crystal & symmetry & theory & result \\
\hline
Ca$_{4}$LuO(BO$_{3}$)$_{3}$ & Cm & r²SCAN & nearest-neighbour bond length d(B–O) 1.37 Å; nearest-neighbour bond length d(Lu–O) 2.19 Å; nearest-neighbour bond length d(Ca–O) 2.30 Å \\
Co4SnS8 & F-43m & r²SCAN & nearest-neighbour bond length d(Co–S) 2.21 Å; nearest-neighbour bond length d(Sn–S) 2.41 Å \\
Li$_{2}$ZnGeO$_{4}$ & Pmn2$_{1}$ & r²SCAN & nearest-neighbour bond length d(Ge–O) 1.76 Å; nearest-neighbour bond length d(Li–O) 1.94 Å; nearest-neighbour bond length d(Zn–O) 1.97 Å \\
Ag$_{2}$TeO$_{5}$ & Cc & r²SCAN & nearest-neighbour bond length d(Te–O) 1.88 Å; nearest-neighbour bond length d(Ag–O) 2.02 Å \\
ordered Cd$_{0.8}$Zn$_{0.2}$O & R3m & r²SCAN & nearest-neighbour bond length d(Zn–O) 1.94 Å; nearest-neighbour bond length d(Cd–O) 2.18 Å \\
AgCuInGaTe$_{4}$ & I-4 & r2SCAN+rVV10 & nearest-neighbour bond length d(Cu–Te) 2.57 Å; nearest-neighbour bond length d(Ga–Te) 2.63 Å; nearest-neighbour bond length d(Ag–Te) 2.76 Å; nearest-neighbour bond length d(In–Te) 2.81 Å \\
CrTiTaO$_{6}$ (chromium titanium tantalum oxide) & P4$_{2}$nm & r2SCAN+U & nearest-neighbour bond length d(Ti–O) 1.94 Å; nearest-neighbour bond length d(Ta–O) 1.97 Å; nearest-neighbour bond length d(Cr–O) 1.98 Å \\
GaAl$_{2}$N$_{3}$ (gallium aluminum nitride) & Cc & r²SCAN & nearest-neighbour bond length d(Al–N) 1.88 Å; nearest-neighbour bond length d(Ga–N) 1.95 Å \\
Ti$_{2}$GeO$_{6}$ & P4$_{2}$/mnm & r²SCAN & nearest-neighbour bond length d(Ge–O) 1.88 Å; nearest-neighbour bond length d(Ti–O) 1.94 Å \\
AgHfO(AsO$_{4}$) & C2/c & r²SCAN & nearest-neighbour bond length d(As–O) 1.69 Å; nearest-neighbour bond length d(Hf–O) 2.01 Å; nearest-neighbour bond length d(Ag–O) 2.26 Å \\
Cr2(SO4)3 & R-3 & r2SCAN+U & nearest-neighbour bond length d(S–O) 1.47 Å; nearest-neighbour bond length d(Cr–O) 1.96 Å \\
NaCuTe (sodium copper telluride) & P4/nmm & r²SCAN & nearest-neighbour bond length d(Cu–Te) 2.69 Å; nearest-neighbour bond length d(Na–Te) 3.17 Å \\